NiMg2P2 (C2/m) by r2SCAN+rVV10 → magnetization M 0.00 μB per atom